r2SCAN run on CaDyTiNbO4N2 (Pm) finished: volume = 11.9 Å³/atom
HSE06 run on BeGeN2 (Pna2_1) finished: net moment = 0.00 μB/atom
r2SCAN run on LaAg6In6 (P4/nbm) finished: density = 8.34 g/cm³, cohesive energy = 2.87 eV/atom, states at Fermi level = 0.338 per eV per atom
r2SCAN run on (01-12) CuMgS2 surface (R3m) finished: surface energy = 0.47 J/m2
r2SCAN run on Ta2ReB2 (P4/mbm) finished: net moment = 0.00 μB/atom
r2SCAN+rVV10 run on (0 0 1) SrY2Te4 surface (P2/m) finished: surface energy = 0.53 J/m2
derived from AMSET without the carriers' screening of phonons (r2SCAN's bands fitted to HSE06's, with spin-orbit coupling), and from the phonons' Boltzmann equation (r2SCAN+rVV10) run on Ra2AuP (Fm-3m), temperature: 600, bands: hse06, carriers: electrons, doping: 19 finished: peak figure of merit with electrons at 600 K for the lattice scaled from 300 K = 1.83
HSEsol run on AgAu4I4Cl (I2_12_12_1) finished: electronic permittivity = 4.27, lowest optical vibration at Γ = 12 cm⁻¹, highest vibration at Γ, with the longitudinal shift = 316 cm⁻¹
r2SCAN run on Ca7Pb6La2Ge6Si3O34 (Pm) finished: density = 5.43 g/cm³, energy above competing phases = 7 meV/atom, cohesive energy = 5.49 eV/atom
r2SCAN run on (10-11) Na2Li2Zn15 surface (R-3m), different surface termination finished: work function = 3.87 eV
r2SCAN+rVV10 run on Ba3PdO4 (Pmmm) finished: bulk modulus = 94 GPa
Boltzmann equation in r2SCAN+U run on iron tetrafluoride (R-3c), temperature: 300 finished: mean width of the phonons, as a share of their frequency, at 300 K by the Boltzmann equation in r2SCAN+U = 4.49 %, share of the lattice thermal conductivity that is tunnelling between modes at 300 K by the Boltzmann equation in r2SCAN+U = 25.32 %
Boltzmann equation in the hybrid HSE06 run on LiBaN (Pnma), temperature: 300 finished: mean lattice thermal conductivity at 300 K by the Boltzmann equation in HSE06 = 2.79 W/(m K), lattice thermal conductivity in its worst direction at 300 K by the Boltzmann equation in HSE06 = 1.67 W/(m K), ratio of the best direction's lattice thermal conductivity to the worst's at 300 K by the Boltzmann equation in HSE06 = 2.91, mean width of the phonons, as a share of their frequency, at 300 K by the Boltzmann equation in HSE06 = 6.00 %, share of the lattice thermal conductivity that is tunnelling between modes at 300 K by the Boltzmann equation in HSE06 = 13.00 %
r2SCAN+rVV10 run on In7AlAs8 (F-43m) finished: density = 5.42 g/cm³, energy above competing phases = 8 meV/atom, cohesive energy = 3.31 eV/atom
r2SCAN+rVV10 run on Sr2LaY2Se4I2 (P3m1) finished: net moment = 0.00 μB/atom
r2SCAN run on HfTi3Ir4GeSb3 (P-4m2) finished: net moment = 0.00 μB/atom